DFT (r2SCAN) run on tetragonal Ca4SnTe5 in I4/mmm, at p = 6 GPa finished: volume = 29.1 Å³ per atom
PBEsol+SOC run on tetragonal MoRu4Ge3 in I4/mmm finished: net magnetic moment = 0.19 μB per atom
SevenNet-0 (machine-learned potential) run on trigonal Ru5NiCu4 in P3m1 finished: volume = 13.0 Å³ per atom
DFT (PBEsol) run on tetragonal GeSi3 in P-4m2, lattice parameters set to SnSi3 values finished: elastic constant C33 = 106.8 GPa, elastic constant C44 = 59.95 GPa, Poisson's ratio (Hill average) = 0.106, longitudinal speed of sound in a polycrystal = 6.511 km/s, transverse speed of sound in a polycrystal = 4.322 km/s, elastic Debye temperature = 493.3 K
DFT (r2SCAN) run on Ir2Ni2Cu2AlGa5 in I4mm, at 16 GPa finished: volume = 12.0 Å³ per atom
PET-OMAD-S (machine-learned potential) run on monoclinic Ta2Nb4As3P3 in Cm finished: lowest optical phonon at the zone centre (negative if imaginary) = 102.5 cm⁻¹
MACE-MPA-0+D3(BJ) (machine-learned potential) run on trigonal CdHgZn4S6 in P3m1 (remark: without LO-TO splitting) finished: highest zone-center phonon frequency = 327 cm⁻¹
DFT (r2SCAN) run on rhombohedral Nb6Pd7 in R-3m finished: volume = 16.4 Å³ per atom
DFT (r2SCAN) run on thoreaulite (Ta2SnO6), at p = 10 GPa finished: hole mass (harmonic mean over directions) = 1.078 m_e
DFT (PBEsol) run on orthorhombic Bi2SO6 in Cmce finished: volume = 11.7 Å³ per atom
DFT (PBEsol) run on monoclinic La2Ni4Sb2CN in C2/m, +0.75% [010] uniaxial strain finished: volume = 16.2 Å³ per atom
DFT (PBEsol) run on wurtzite CdO, +2% [11-20] uniaxial strain finished: lattice constant a = 3.631 Å, lattice constant c = 5.604 Å, density = 6.574 g/cm³, mean distance to the nearest neighbour = 2.189 Å, shortest distance from O to its first shell of neighbours = 2.189 Å, longest distance from O to its first shell of neighbours = 2.220 Å [measured: unstrained CdO (Fm-3m): density = 8.15 g/cm³ (293 K, crystalline)]